Q: What does PET-OMat-S (machine-learned potential) give for Sc3TiNiPd3 (C2/c)?
A: The atomic volume is 17.2 A^3/atom.

Q: What does BEEF-vdW give for ordered Ru2Si0.25Ge0.75 (No. 6)?
A: The atomic volume is 14.0 A^3/atom.